Simulation summary

Within r2SCAN, Y4Ge5Si2 [P2/m, #10] is found to have a B_0 of 83 GPa. Within HSE06, double perovskite Ca2CoWO6 is found to have a calculated band-gap energy of 3.59 eV. Within r2SCAN+rVV10, La4GeSb2Se [P2/m, #10] is found to have a CIE L* of 64, a CIELAB a* (+ red, − green) of 0.00, a CIELAB b* (+ yellow, − blue) of -2 and a CIELAB chroma of 2. Within r2SCAN, the 193Ir Mössbauer spectrum of Sc4IrBi [P2_1/m, #11] is found to have an isomer shift (IS) at the Ir site relative to Ir metal of 2.39 mm/s. Within r2SCAN, Y2Pt12Si7 [P-3, #147] (remark: metallic, and in good metals electrons carry most of the heat) is found to have a B/G of 3.26, a longitudinal speed of sound of 4.54 km/s, a transverse sound velocity of 2.12 km/s, a mean sound velocity v_m of 2.38 km/s, a Debye characteristic temperature of 283 K and a lower limit of lattice thermal conductivity of 0.77 W m⁻¹ K⁻¹. Within r2SCAN, ScPdAl4 [Cmcm, #63] is found to have an unscreened plasma energy of the conduction electrons of 4.09 eV, a lowest unscreened intraband plasma energy over electric-field directions of 2.63 eV, an energy of the lowest plasmon mode of 15.58 eV, a total solar absorptance of an opaque surface of 38 %, a luminous transmittance of a 10 nm thick film of 15 % and a width of the hyperbolic frequency range of 0.00 eV. Tl3CmCl6 [P2_1/c, #14] was studied in r2SCAN+rVV10, where its VBM offset between the two spin channels equals 0.33 eV and its width of the fully spin-polarized energy window above the CBM equals 0.33 eV. Within r2SCAN, Sr6In5Al [Cmmm, #65] is found to have a shear modulus of elasticity of 20.0 GPa, a tensile modulus of 49.4 GPa, a Poisson's ratio ν of 0.24, a mass per unit volume of 4.73 g/cc, a hydrostatic bulk modulus of 31.1 GPa and a universal elastic anisotropy (A_U) of 2.1.